Computed values

DFT-LDA run on polar orthorhombic (Pca21) ZrO2 with Ce on 6.25% of the cation sites, (001) film at +3% biaxial strain, one quasi-random Zr30Ce2O64 cell, single domain, axis 1 the long one and 3 along the polarization as counted from fluorite (remark: not checked against measurements) finished: piezoelectric strain coefficient d33,f of a clamped thin film, normal to the film plane = -8.64 pm/V
transition-state theory on optB88-vdW//r²SCAN+rVV10 (no better than guessing on published processes) run on pristine Mo(110) against AlN(0001) whose top-layer Al atoms carry NH2 (75%) or NH3 (25%), initial uptake of MoO2Cl2 after the inhibitor butylphosphonic acid (100 Pa; a full layer wherever it stays), partial pressure of the precursor: 10 Pa (remark: r2SCAN+rVV10 missed its lab check on sticking probabilities; first steps on ideal surfaces, not a film's selectivity; the limits are for a further step that takes 1 s or no time; this approach missed its lab check on selectivity) finished: lower bound on the base-10 logarithm of the uptake rate on Mo(110) relative to AlN at 250 °C = -24.5, upper limit of log10 of the uptake rate on Mo(110) over that on AlN at 250 °C = -21.6